Calculated properties

Q: What does SevenNet-l3i5 (machine-learned potential) give for SnGeS2Se2 in P2_1/m, no. 11 (remark: doubtful: it includes the strain energy of another functional's geometry)?
A: The E_form is -0.22 eV per atom.

Q: What does GGA-PBEsol give for barium titanium ruthenium oxide (Ba2TiRuO6) in P4/mmm, no. 123?
A: The E_form is -2.60 eV per atom.

Task: estimate the MACE-MPA-0 (machine-learned potential) result for beta-Cu2P2O7.
Answer: E_form -1.75 eV per atom

Task: estimate the SevenNet-0 (machine-learned potential) result for Ca4Li5Al3 in P2/m.
Answer: E_form -0.15 eV per atom